[rev-vdW-DF2//r²SCAN+rVV10] Si0.5Ge0.5(100) with Si–OH and Ge–H on every dimer, alternating between the two sides of the row, etch step (*Ge)2(*GeH)Si(OH) + HF(g) → (*Ge)2(*GeH)SiF + H2O(g) (HF replacing OH), Si site with initial bond lengths Si-O 1.66 Å and Si-Ge 2.39, 2.39, 2.46 Å, breaking the 1.66 Å bond, 1.22 nm² cell (remark: not checked against measurements; one random arrangement of the alloy): initial-state adsorption energy Ead (negative for binding) = -0.66 eV, net energy change from isolated reactants to isolated products = -0.39 eV, reaction energy from separated reactants to adsorbed products = -0.82 eV, desorption energy of the gas-phase product = 0.43 eV
[HSE06-D3(BJ)//r²SCAN+rVV10] β-Si3N4(0001) surface with 6.0 F atoms and 6.0 NH groups per nm², etch step (*N)2(*NH)SiF + H2O(g) → (*N)2SiF(OH)···*NH2 (H2O adding across the Si-N back bond (to *NH)), simulation cell of 1.50 nm² (remark: not checked against measurements): initial-state adsorption energy Ead (negative for binding) = -0.39 eV, reaction energy from separated reactants to product = 0.68 eV
[RPBE//r²SCAN+rVV10] bare surface of noncrystalline InGaZnO4, etch step PF3(g) → F (on 1 In and 1 Zn) + PF2 (on 1 O) (PF3 breaking its P-F bond), simulation cell of 1.16 nm² (remark: not checked against measurements; one patch of a glass that a learned potential made): initial-state adsorption energy Ead (negative for binding) = 0.21 eV, reaction energy from separated reactants to product = -0.48 eV
[ωB97M-V//r²SCAN+rVV10] hydroxylated (101) surface of α-cristobalite SiO2, 4.9 OH nm⁻², all single silanols, reaction O-BCl2* + H2O → O-BCl(OH)* + HCl (co-reactant's ligand exchange; following O-H* + BCl3 → O-BCl2* + HCl; the grafted B is bonded to one O of the surface), A = 1.63 nm² per surface cell (remark: not checked against measurements): pre-reaction adsorption energy, negative when bound = -0.91 eV, E(separated products) − E(separated reactants) = -0.51 eV, reaction energy at the most stable site found, from separated reactants to separated products = -0.66 eV, reaction energy from separated reactants to adsorbed products, before desorption = -0.85 eV, product desorption energy = 0.34 eV
[ωB97M-V//r²SCAN+rVV10 with a CCSD(T) cluster correction] Si(100)-(2×1) surface with every surface dimer terminated by one F per atom, etch step (*Si)2SiF2 + HF(g) → (*Si)SiF3 + *SiH (HF breaking the Si-Si back bond; once the site has reacted with 1 F2), surface area of 1.18 nm² per cell (remark: not checked against measurements): binding energy of the reactant on the surface before reaction (negative if bound) = -0.32 eV, reaction energy from the separated reactants to the product = -1.31 eV
[ωB97M-V//r²SCAN+rVV10] 4H-SiC(000-1) with single-bilayer steps and hydrogen passivation everywhere but the reaction site, reaction SiH4(g) → SiH3* + H* (dissociative adsorption) at two neighbouring atoms of a step's edge (bare Si and bare Si), A = 2.62 nm² per surface cell (remark: not checked against measurements; a structure isn't fully relaxed; its electronic state is in doubt): pre-reaction adsorption energy, negative when bound = -0.28 eV, reaction energy relative to the separated reactants = -3.39 eV
[ωB97M-V//r²SCAN+rVV10] bare anatase TiO2(101), etch step CH3F(g) → CH3 (on 1 O) + F (on 1 Ti) (CH3F breaking its C-F bond), 1.16 nm² cell (remark: not checked against measurements): binding energy of the reactant on the surface before reaction (negative if bound) = -0.66 eV, reaction energy from the separated reactants to the product = -1.27 eV
[HSE06-D3(BJ)//r²SCAN+rVV10] clean (10-10)-oriented slab of wurtzite ZnO, ligand transfer O* + SF4 → O-SF3* + F*, which hands F to a top Zn atom (originally bonded to 3 O), surface area of 1.34 nm² per cell (remark: not checked against measurements): binding energy of the reactant on the surface before reaction (negative if bound) = -1.27 eV, reaction energy from the separated reactants to the product = -1.31 eV
[r²SCAN+rVV10] bare GaAs (001) face with the α variant of the centered 4×4 reconstruction, reaction Ga(CH3)3(g) → Ga(CH3)2* + CH3* (dissociative adsorption; Ga(CH3)2 goes to the As atom and CH3 to the Ga atom) at the two atoms of one dimer (bare Ga and bare As), dimer in the middle position of its block, in-plane cell area 1.28 nm² (remark: not checked against measurements): pre-reaction adsorption energy, negative when bound = -0.55 eV, reaction energy relative to the separated reactants = -1.38 eV
[rev-vdW-DF2//r²SCAN+rVV10] bare C54-TiSi2(001), etch step CH3Cl(g) → CH3 (on 1 Ti) + Cl (on 1 Ti) (CH3Cl breaking its C-Cl bond), surface area of 1.57 nm² per cell (remark: not checked against measurements; its electronic state is in doubt; the surface is metastable, as it has a lower form): binding energy of the reactant on the surface before reaction (negative if bound) = -0.76 eV
[RPBE//r²SCAN+rVV10] bare AlN(10-10) surface, reaction N2H4(g) → N2H3* + H* (dissociative adsorption; N2H3 goes to the Al atom and H to the N atom) at two bonded surface atoms (bare Al and bare N), A = 1.23 nm² per surface cell (remark: not checked against measurements): pre-reaction adsorption energy, negative when bound = -1.80 eV, reaction energy relative to the separated reactants = -2.78 eV
[r²SCAN+rVV10] Pt(111), with a quarter layer of O in fcc hollows (2×2), etch step *Pt + *OH + HF(g) → *Pt-F + H2O(g) (HF turning OH into H2O; once the site has reacted with 1 HF), surface area of 1.07 nm² per cell (remark: not checked against measurements; its electronic state is in doubt): binding energy of the reactant on the surface before reaction (negative if bound) = -0.51 eV, energy of reaction between the separated reactants and the separated products = 0.50 eV, reaction energy from the separated reactants to the separated products, at the best site found = 0.40 eV, reaction energy from the separated reactants to the adsorbed products, before desorption = -0.97 eV, E_des of the gaseous product = 1.47 eV
[RPBE//r²SCAN+rVV10] clean Ru(0001), reaction Ti(NMe2)4 → Ti(NMe2)3* + NMe2* (dissociative adsorption), A = 1.01 nm² per surface cell (remark: not checked against measurements): pre-reaction adsorption energy, negative when bound = 0.55 eV, reaction energy relative to the separated reactants = 1.15 eV, energy of the product at the best site found, relative to the separated reactants = 0.21 eV
[HSE06-D3(BJ)//r²SCAN+rVV10] Ge(100)-(2×1), with one H on each dimer atom, reaction Ge-H* + Hf(NMe2)4 → Ge-Hf(NMe2)3* + HNMe2 (ligand exchange on a hydrogen-ended surface), 1.28 nm² cell (remark: not checked against measurements): pre-reaction adsorption energy, negative when bound = -0.84 eV, E(separated products) − E(separated reactants) = -0.76 eV, reaction energy from separated reactants to adsorbed products, before desorption = -1.09 eV, product desorption energy = 0.33 eV
[HSE06-D3(BJ)//r²SCAN+rVV10] sixfold-coordinated site on the α-AlF3 (01-12) surface, ligand transfer F* + AlCl(CH3)2 → CH3* + AlFCl(CH3), which hands CH3 to a top Al atom (originally bonded to 6 F), surface area of 1.92 nm² per cell (remark: not checked against measurements): binding energy of the reactant on the surface before reaction (negative if bound) = -2.14 eV, energy of reaction between the separated reactants and the separated products = 0.13 eV, reaction energy from the separated reactants to the adsorbed products, before desorption = -2.60 eV, E_des of the gaseous product = 2.73 eV
[r²SCAN+rVV10] bare Ir(111), etch step HCl(g) → Cl (on 1 Ir) + H (on 1 Ir) (HCl breaking its H-Cl bond), 1.02 nm² cell (remark: not checked against measurements): binding energy of the reactant on the surface before reaction (negative if bound) = -0.34 eV, reaction energy from the separated reactants to the product = -1.21 eV